Task: estimate the PBEsol result for TiRuNi$_{3}$Ga$_{3}$ [Amm2].
Answer: formation energy -0.47 eV/atom

Task: estimate the PET-OMat-S (machine-learned potential) result for Ag$_{4}$Au$_{5}$Cu [P2/m].
Answer: formation energy -0.06 eV/atom

Task: estimate the r²SCAN-L result for Co$_{2}$N (dicobalt nitride) [Pbcn].
Answer: formation energy 0.07 eV/atom

Task: estimate the r²SCAN+D3(BJ) result for C$_{14}$F$_{8}$S$_{2}$ [P2$_{1}$/c].
Answer: formation energy -0.61 eV/atom